Within DFT-LDA, an SnS-type monolayer of GeSe at the transition state of uniform polarization reversal (doped by two symmetric gates, carriers at 300 K, atoms held fixed) (remark: not checked against measurements) is found to have an electronic free energy relative to its polar form with 10×10¹³ holes per cm² of 20.90 meV per 4-atom cell, an electronic free energy relative to its polar form with 3×10¹³ holes per cm² of 19.62 meV per 4-atom cell, an electronic free energy relative to its polar form with 1×10¹³ holes per cm² of 19.31 meV per 4-atom cell, an electronic free energy relative to its polar form with no carriers of 19.46 meV per 4-atom cell, an electronic free energy relative to its polar form with 1×10¹³ electrons per cm² of 16.12 meV per 4-atom cell and an electronic free energy relative to its polar form with 3×10¹³ electrons per cm² of 9.36 meV per 4-atom cell. an SnS-type monolayer of SnS at the transition state of uniform polarization reversal (doped by two symmetric gates, carriers at 300 K, atoms held fixed) was studied in r²SCAN+rVV10 (remark: not checked against measurements), where its electronic free energy relative to its polar form with 10×10¹³ holes per cm² equals 89.37 meV per 4-atom cell, its electronic free energy relative to its polar form with 3×10¹³ holes per cm² equals 91.76 meV per 4-atom cell, its electronic free energy relative to its polar form with 1×10¹³ holes per cm² equals 93.66 meV per 4-atom cell, its electronic free energy relative to its polar form with no carriers equals 95.31 meV per 4-atom cell, its electronic free energy relative to its polar form with 1×10¹³ electrons per cm² equals 89.15 meV per 4-atom cell and its electronic free energy relative to its polar form with 3×10¹³ electrons per cm² equals 80.00 meV per 4-atom cell.